DFT results

We ran HSE06 ΔSCF on r2SCAN+rVV10 geometries on a surface O atom (bonded to H and Si, and to Ga of the adsorbate; donating an H bond to O; 0.2 Å below the adsorbate-free surface's top heavy atom) beside intact adsorbed GaMe3 on α-cristobalite SiO2(101) with 4.9 single silanols per nm² (coverage 0.61 per nm²) (remark: its lab check passed, but had no case like this) and found that its O 1s XPS peak position on a binding-energy scale zeroed at the adsorbate-free surface's vacuum level and calibrated with one measured line is 538.77 eV and its ΔE$_B$(O 1s) relative to the substrate line is 0.82 eV.